Formula; Space group; Functional; Bi³⁺ ¹S_0 → ³P_1 absorption energy [eV]; Eem(Bi³⁺) [eV]
rock-salt CaO; Fm-3m; r2SCAN with spin-orbit coupling, ΔSCF scaled to measurement; 3.57; 3.30